Relaxed structures from a DFT study of Ta on Si's site at the Si core of the Lomer edge dislocation in SiC (F-43m)

They can include metastable forms and reference structures, such as a clean host or a free molecule. Learned potentials proposed many of the starting structures, and made any amorphous part.

The defect in the dipole's cell (C280Si279Ta, charge +1), relaxed in r2SCAN:
560
Lattice="15.3561 -15.482 -1.5404 15.3562 15.482 1.5401 0 0 12.3218" pbc="T T T"
Si 15.312 -13.819 0.001
C 13.916 -12.651 0
C 16.968 -12.723 0
Si 15.747 -9.395 0
Si 18.826 -9.436 0.001
Si 12.738 -9.32 -0.001
Si 9.729 -9.21 0
C 14.276 -8.263 0
C 17.312 -8.301 0.001
C 20.431 -8.349 0.001
C 8.187 -8.196 -0.001
C 11.27 -8.207 -0.001
Si 6.644 -5.173 0.006
Si 9.731 -5.17 0.005
Si 12.739 -5.074 0.001
Si 15.735 -4.989 0.001
Si 18.823 -4.947 0
Si 21.966 -4.877 0
Si 25.119 -4.878 0
C 8.189 -4.187 0.011
C 5.162 -4.083 0.018
C 11.196 -4.059 0.001
C 14.166 -3.907 0.001
C 17.216 -3.86 0
C 20.34 -3.79 0
C 26.746 -3.791 0
C 23.543 -3.692 0
Si 9.342 -1.036 0.015
Si 4.17 -0.678 0.005
Si 12.207 -0.679 0.003
Si 1.12 -0.584 0.001
Si 15.256 -0.584 0.001
Si 18.359 -0.516 0
Si 28.729 -0.516 0
Si 21.552 -0.365 0
Si 25.536 -0.365 0
Si 7.034 -1.03 0.064
C 15.066 -14.906 1.54
Si 14.073 -11.563 1.54
Si 17.122 -11.628 1.54
C 18.758 -10.556 1.54
C 15.664 -10.488 1.54
C 12.677 -10.374 1.54
Si 8.188 -7.189 1.541
Si 11.275 -7.191 1.541
Si 14.289 -7.196 1.54
Si 17.325 -7.19 1.54
Si 20.435 -7.199 1.54
Si 23.543 -7.203 1.54
C 6.639 -6.183 1.542
C 9.736 -6.181 1.542
C 12.778 -6.118 1.54
C 15.788 -6.081 1.541
C 18.867 -6.073 1.54
C 21.988 -6.033 1.54
Si 8.188 -3.179 1.55
Si 5.242 -3.025 1.549
Si 11.128 -3.018 1.543
Si 14.045 -2.823 1.541
Si 17.099 -2.759 1.541
Si 20.258 -2.666 1.54
Si 26.829 -2.667 1.54
Si 23.543 -2.536 1.54
C 9.603 -2.052 1.545
C 3.929 -1.761 1.541
C 12.446 -1.759 1.541
C 15.466 -1.67 1.541
C 18.56 -1.611 1.54
C 28.527 -1.612 1.54
C 21.772 -1.48 1.54
C 25.316 -1.48 1.54
Si 10.142 1.442 1.544
Si 3.046 1.601 1.542
Si 13.33 1.599 1.541
Si 16.419 1.661 1.541
Si 19.44 1.757 1.54
Si 27.648 1.758 1.54
Si 22.255 2.084 1.54
Si 24.833 2.085 1.54
C 8.185 2.414 1.542
C 4.778 2.663 1.542
C 11.595 2.658 1.541
C 14.763 2.757 1.54
C 17.816 2.829 1.54
C 20.701 3.047 1.54
C 26.387 3.048 1.54
C 23.544 3.321 1.54
Si 6.622 5.953 1.542
Si 9.752 5.95 1.542
Si 12.902 6.041 1.542
Si 15.981 6.082 1.541
Si 18.992 6.159 1.54
Si 22.002 6.271 1.54
C 8.187 7.114 1.541
C 11.298 7.13 1.541
C 14.416 7.177 1.541
C 17.452 7.214 1.541
C 20.46 7.273 1.54
Si 18.98 10.392 1.549
Si 12.906 10.532 1.541
Si 15.99 10.487 1.542
C 14.512 11.62 1.541
C 17.56 11.569 1.543
C 6.767 -2.058 1.566
Si 6.234 1.451 1.55
Si 15.312 -13.819 3.08
C 13.916 -12.651 3.081
C 16.968 -12.723 3.081
Si 15.748 -9.395 3.08
Si 18.826 -9.436 3.079
Si 12.739 -9.321 3.081
Si 9.73 -9.211 3.081
C 14.277 -8.264 3.081
C 17.313 -8.301 3.08
C 20.431 -8.349 3.08
C 8.188 -8.198 3.081
C 11.271 -8.209 3.081
Si 6.647 -5.171 3.081
Si 9.729 -5.168 3.081
Si 12.738 -5.074 3.081
Si 15.734 -4.989 3.081
Si 18.822 -4.947 3.081
Si 21.966 -4.877 3.081
Si 25.12 -4.878 3.081
C 8.188 -4.187 3.081
C 5.173 -4.07 3.081
C 11.197 -4.061 3.081
C 14.165 -3.906 3.081
C 17.216 -3.86 3.081
C 20.34 -3.79 3.081
C 26.747 -3.791 3.081
C 23.543 -3.692 3.081
Si 7.037 -1.034 3.081
Si 9.339 -1.036 3.081
Si 4.174 -0.676 3.081
Si 12.201 -0.676 3.081
Si 1.122 -0.583 3.081
Si 15.253 -0.583 3.081
Si 18.357 -0.516 3.081
Si 28.73 -0.516 3.081
Si 21.552 -0.365 3.081
Si 25.536 -0.365 3.081
C 5.896 0.38 3.081
C 10.478 0.379 3.081
C 2.798 0.516 3.081
C 13.577 0.515 3.081
C 16.665 0.576 3.081
C 19.762 0.673 3.081
C 27.326 0.673 3.081
C 22.726 1.068 3.081
C 24.362 1.068 3.081
Si 8.187 3.586 3.081
Si 4.905 3.772 3.081
Si 11.468 3.765 3.081
Si 14.607 3.85 3.08
Si 17.657 3.916 3.08
Si 20.609 4.098 3.08
Si 26.479 4.099 3.08
Si 23.544 4.286 3.08
C 6.596 4.788 3.081
C 9.777 4.785 3.081
C 12.97 4.922 3.081
C 16.065 4.99 3.08
C 19.053 5.106 3.08
C 22.013 5.268 3.08
C 25.074 5.269 3.08
Si 11.294 8.28 3.081
Si 14.402 8.287 3.081
Si 17.436 8.277 3.083
Si 20.455 8.288 3.082
C 9.742 9.448 3.081
C 12.862 9.406 3.081
C 15.94 9.396 3.082
C 18.946 9.352 3.085
Si 14.63 12.722 3.081
Si 17.684 12.656 3.082
C 16.265 13.811 3.081
C 15.066 -14.905 4.621
Si 14.074 -11.563 4.621
Si 17.122 -11.628 4.62
C 18.757 -10.554 4.619
C 15.664 -10.488 4.621
C 12.677 -10.374 4.621
Si 8.188 -7.189 4.62
Si 11.275 -7.191 4.621
Si 14.289 -7.196 4.621
Si 17.326 -7.191 4.621
Si 20.435 -7.2 4.62
Si 23.543 -7.204 4.62
C 6.639 -6.183 4.619
C 9.736 -6.181 4.62
C 12.778 -6.118 4.621
C 15.788 -6.081 4.621
C 18.867 -6.073 4.621
C 21.988 -6.034 4.621
Si 8.188 -3.179 4.612
Si 5.242 -3.025 4.613
Si 11.128 -3.018 4.618
Si 14.045 -2.823 4.62
Si 17.099 -2.759 4.621
Si 20.258 -2.666 4.621
Si 26.829 -2.667 4.621
Si 23.543 -2.536 4.621
C 6.767 -2.058 4.595
C 9.603 -2.052 4.616
C 3.929 -1.762 4.621
C 12.446 -1.759 4.62
C 15.466 -1.67 4.621
C 18.56 -1.611 4.621
C 28.527 -1.612 4.621
C 21.772 -1.48 4.621
C 25.316 -1.48 4.621
Si 10.142 1.442 4.618
Si 6.234 1.451 4.611
Si 3.046 1.601 4.619
Si 13.33 1.599 4.62
Si 16.419 1.661 4.621
Si 19.44 1.757 4.621
Si 27.648 1.758 4.621
Si 22.255 2.085 4.621
Si 24.833 2.085 4.621
C 8.185 2.414 4.62
C 4.778 2.663 4.619
C 11.595 2.658 4.62
C 14.763 2.757 4.621
C 17.816 2.829 4.621
C 20.701 3.047 4.621
C 26.387 3.048 4.621
C 23.544 3.322 4.621
Si 6.622 5.953 4.62
Si 9.752 5.95 4.62
Si 12.902 6.041 4.62
Si 15.98 6.081 4.62
Si 18.991 6.158 4.621
Si 22.002 6.27 4.621
C 8.187 7.114 4.62
C 11.298 7.13 4.621
C 14.415 7.176 4.62
C 17.45 7.21 4.621
C 20.46 7.27 4.621
Si 18.988 10.4 4.621
Si 12.907 10.533 4.621
Si 15.994 10.489 4.621
C 14.514 11.621 4.621
C 17.565 11.572 4.621
C 5.161 -4.083 6.144
Si 7.034 -1.03 6.097
Si 9.342 -1.036 6.146
Si 15.312 -13.82 6.161
C 13.917 -12.651 6.161
C 16.97 -12.723 6.161
Si 15.748 -9.395 6.161
Si 18.827 -9.437 6.16
Si 12.738 -9.32 6.162
Si 9.729 -9.21 6.162
C 14.276 -8.263 6.161
C 17.313 -8.302 6.161
C 20.431 -8.35 6.161
C 8.187 -8.196 6.162
C 11.27 -8.207 6.163
Si 6.644 -5.173 6.156
Si 9.731 -5.17 6.157
Si 12.739 -5.074 6.161
Si 15.735 -4.989 6.16
Si 18.823 -4.947 6.161
Si 21.966 -4.878 6.161
Si 25.119 -4.879 6.161
C 8.189 -4.187 6.15
C 11.196 -4.059 6.16
C 14.166 -3.907 6.16
C 17.217 -3.86 6.161
C 20.34 -3.79 6.161
C 26.746 -3.791 6.161
C 23.543 -3.692 6.161
Si 4.17 -0.678 6.156
Si 12.207 -0.679 6.158
Si 1.119 -0.584 6.16
Si 15.256 -0.584 6.16
Si 18.359 -0.516 6.161
Si 28.729 -0.516 6.161
Si 21.552 -0.365 6.161
Si 25.536 -0.365 6.161
C 5.898 0.386 6.154
C 10.479 0.378 6.159
C 2.799 0.516 6.161
C 13.579 0.515 6.161
C 16.667 0.576 6.161
C 19.763 0.673 6.161
C 27.326 0.673 6.161
C 22.726 1.068 6.161
C 24.363 1.068 6.161
Si 8.188 3.589 6.155
Si 4.905 3.777 6.153
Si 11.471 3.768 6.157
Si 14.609 3.851 6.16
Si 17.658 3.916 6.161
Si 20.609 4.098 6.161
Si 26.479 4.099 6.161
Si 23.544 4.286 6.161
C 6.596 4.79 6.159
C 9.778 4.786 6.16
C 12.972 4.924 6.16
C 16.067 4.991 6.161
C 19.054 5.106 6.161
C 22.014 5.268 6.162
C 25.075 5.269 6.162
Si 11.294 8.279 6.161
Si 14.402 8.287 6.16
Si 17.436 8.277 6.159
Si 20.455 8.288 6.16
C 9.742 9.447 6.161
C 12.861 9.406 6.161
C 15.939 9.396 6.16
C 18.946 9.352 6.156
Si 14.63 12.722 6.161
Si 17.684 12.656 6.16
C 16.265 13.811 6.161
C 6.736 -2.107 7.571
C 15.063 -14.905 7.701
Si 14.074 -11.563 7.701
Si 17.123 -11.629 7.701
C 18.759 -10.557 7.701
C 15.665 -10.488 7.701
C 12.677 -10.374 7.702
Si 8.186 -7.187 7.702
Si 11.273 -7.187 7.703
Si 14.288 -7.196 7.701
Si 17.326 -7.191 7.701
Si 20.435 -7.2 7.701
Si 23.543 -7.204 7.701
C 6.639 -6.176 7.702
C 9.731 -6.173 7.703
C 12.776 -6.117 7.702
C 15.788 -6.081 7.701
C 18.867 -6.073 7.701
C 21.988 -6.034 7.701
Si 8.198 -3.191 7.679
Si 5.207 -3.056 7.676
Si 11.137 -3.02 7.699
Si 14.051 -2.825 7.7
Si 17.102 -2.76 7.701
Si 20.259 -2.666 7.701
Si 26.827 -2.667 7.701
Si 23.543 -2.536 7.701
C 9.603 -2.042 7.692
C 3.917 -1.769 7.695
C 12.452 -1.758 7.701
C 15.47 -1.671 7.701
C 18.563 -1.612 7.701
C 28.525 -1.612 7.701
C 21.773 -1.48 7.701
C 25.315 -1.48 7.701
Si 10.173 1.44 7.696
Si 6.25 1.482 7.668
Si 3.046 1.601 7.698
Si 13.342 1.599 7.7
Si 16.425 1.661 7.701
Si 19.442 1.757 7.701
Si 27.648 1.758 7.701
Si 22.256 2.084 7.701
Si 24.834 2.085 7.701
C 8.176 2.42 7.699
C 4.778 2.671 7.694
C 11.605 2.665 7.698
C 14.769 2.76 7.701
C 17.819 2.83 7.701
C 20.703 3.048 7.701
C 26.387 3.048 7.701
C 23.545 3.322 7.701
Si 9.752 5.949 7.701
Si 6.621 5.953 7.7
Si 12.902 6.041 7.701
Si 15.982 6.082 7.701
Si 18.992 6.159 7.702
Si 22.002 6.271 7.702
C 8.187 7.113 7.701
C 11.297 7.129 7.701
C 14.416 7.176 7.701
C 17.452 7.214 7.701
C 20.46 7.273 7.702
Si 18.98 10.392 7.693
Si 12.905 10.532 7.701
Si 15.99 10.487 7.7
C 14.512 11.62 7.701
C 17.559 11.568 7.699
Si 15.312 -13.82 9.242
C 13.916 -12.651 9.242
C 16.97 -12.723 9.241
Si 15.748 -9.395 9.241
Si 18.827 -9.437 9.242
Si 12.738 -9.32 9.242
Si 9.729 -9.21 9.242
C 14.276 -8.263 9.241
C 17.313 -8.302 9.241
C 20.431 -8.35 9.242
C 8.187 -8.195 9.242
C 11.269 -8.207 9.242
Si 6.643 -5.167 9.242
Si 9.725 -5.16 9.242
Si 12.738 -5.073 9.241
Si 15.735 -4.99 9.241
Si 18.823 -4.947 9.241
Si 21.967 -4.878 9.241
Si 25.119 -4.879 9.241
C 8.176 -4.16 9.242
C 5.17 -4.062 9.242
C 11.195 -4.055 9.242
C 14.165 -3.906 9.241
C 17.217 -3.86 9.241
C 20.34 -3.79 9.241
C 26.746 -3.791 9.241
C 23.543 -3.692 9.241
Ta 7.05 -1.068 9.242
Si 9.483 -1.006 9.242
Si 4.128 -0.708 9.242
Si 12.253 -0.674 9.242
Si 1.11 -0.588 9.242
Si 15.271 -0.584 9.242
Si 18.364 -0.516 9.241
Si 28.727 -0.517 9.241
Si 21.554 -0.365 9.241
Si 25.536 -0.365 9.241
C 10.579 0.404 9.242
C 2.792 0.516 9.242
C 5.843 0.471 9.242
C 13.614 0.518 9.242
C 16.679 0.576 9.242
C 19.767 0.672 9.242
C 27.325 0.673 9.241
C 22.727 1.068 9.241
C 24.363 1.069 9.241
Si 8.183 3.591 9.242
Si 4.907 3.774 9.242
Si 11.472 3.767 9.242
Si 14.611 3.851 9.242
Si 17.659 3.917 9.242
Si 20.61 4.098 9.242
Si 26.479 4.099 9.242
Si 23.544 4.285 9.242
C 6.595 4.79 9.242
C 9.778 4.783 9.242
C 12.972 4.923 9.242
C 16.068 4.992 9.242
C 19.055 5.107 9.242
C 22.014 5.268 9.242
C 25.074 5.269 9.242
Si 11.293 8.279 9.241
Si 14.401 8.287 9.241
Si 17.438 8.28 9.242
Si 20.455 8.291 9.241
C 9.742 9.447 9.241
C 12.861 9.406 9.241
C 15.939 9.396 9.241
C 18.948 9.358 9.241
Si 17.67 12.648 9.239
Si 14.626 12.72 9.241
C 16.26 13.809 9.241
C 15.066 -14.906 10.782
Si 14.073 -11.563 10.782
Si 17.122 -11.628 10.783
C 18.757 -10.554 10.784
C 15.664 -10.488 10.782
C 12.677 -10.374 10.781
Si 8.186 -7.186 10.781
Si 11.272 -7.187 10.781
Si 14.288 -7.196 10.782
Si 17.326 -7.19 10.782
Si 20.435 -7.2 10.782
Si 23.543 -7.204 10.782
C 6.639 -6.176 10.782
C 9.731 -6.173 10.78
C 12.776 -6.117 10.781
C 15.787 -6.081 10.782
C 18.867 -6.073 10.782
C 21.988 -6.034 10.782
Si 8.198 -3.191 10.804
Si 5.207 -3.056 10.807
Si 11.137 -3.02 10.784
Si 14.051 -2.825 10.783
Si 17.102 -2.76 10.782
Si 20.259 -2.666 10.782
Si 26.827 -2.667 10.782
Si 23.543 -2.536 10.782
C 9.603 -2.043 10.791
C 3.917 -1.769 10.788
C 12.453 -1.758 10.782
C 15.47 -1.671 10.782
C 18.563 -1.612 10.782
C 28.525 -1.612 10.782
C 21.773 -1.48 10.782
C 25.315 -1.48 10.782
Si 10.173 1.441 10.787
Si 6.25 1.482 10.816
Si 3.046 1.601 10.785
Si 13.342 1.599 10.783
Si 16.425 1.661 10.782
Si 19.442 1.757 10.782
Si 27.648 1.758 10.782
Si 22.256 2.084 10.782
Si 24.834 2.085 10.782
C 8.176 2.42 10.784
C 4.778 2.671 10.79
C 11.605 2.665 10.785
C 14.769 2.76 10.783
C 17.819 2.83 10.782
C 20.703 3.048 10.782
C 26.387 3.048 10.782
C 23.545 3.321 10.782
Si 9.752 5.949 10.782
Si 6.621 5.953 10.783
Si 12.902 6.041 10.782
Si 15.982 6.083 10.782
Si 18.992 6.16 10.782
Si 22.002 6.272 10.782
C 8.187 7.113 10.782
C 11.297 7.129 10.782
C 14.416 7.176 10.782
C 17.452 7.215 10.782
C 20.46 7.273 10.782
Si 18.984 10.399 10.782
Si 12.905 10.532 10.782
Si 15.99 10.486 10.782
C 14.511 11.62 10.782
C 17.559 11.57 10.782
C 6.736 -2.107 10.912
C 5.898 0.386 12.329
C 10.479 0.378 12.325
C 2.799 0.516 12.322
C 13.579 0.515 12.322
C 16.667 0.576 12.322
C 19.763 0.673 12.322
C 27.326 0.673 12.322
C 22.726 1.068 12.322
C 24.363 1.068 12.322
Si 8.188 3.589 12.328
Si 4.905 3.777 12.33
Si 11.471 3.769 12.326
Si 14.61 3.851 12.323
Si 17.658 3.917 12.322
Si 20.609 4.098 12.322
Si 26.479 4.099 12.322
Si 23.544 4.285 12.322
C 6.596 4.79 12.324
C 9.778 4.786 12.323
C 12.972 4.924 12.324
C 16.067 4.992 12.322
C 19.054 5.107 12.322
C 22.014 5.268 12.322
C 25.074 5.269 12.322
Si 11.293 8.279 12.322
Si 14.401 8.287 12.323
Si 17.438 8.28 12.322
Si 20.455 8.291 12.322
C 9.742 9.447 12.322
C 12.861 9.406 12.322
C 15.939 9.396 12.323
C 18.948 9.358 12.323
Si 17.67 12.648 12.325
Si 14.626 12.72 12.323
C 16.26 13.809 12.323
